| Compound | Symmetry | Theory | Enthalpy of formation [eV/atom] |
|---|---|---|---|
| BCaRu2Sn2 | P4/mmm, no. 123 | r²SCAN | -0.37 |
| Ba3Cu2Mg2Sb4 | P-3m1, no. 164 | r2SCAN+rVV10 | -0.89 |
| K4O12Pu3Rb | Im-3m, no. 229 | r²SCAN | -2.45 |
| AgBa12Pt5 | C2/m, no. 12 | r2SCAN+rVV10 | -0.58 |
| LiBa3OsO6 | R-3c | r²SCAN | -2.39 |
| NPdV3 | Pm-3m, no. 221 | r²SCAN | -0.73 |
| Y2Mn3Al9 | Cmcm | r²SCAN | -0.38 |
| BaMg2IrGe | P4/mmm | r²SCAN | -0.43 |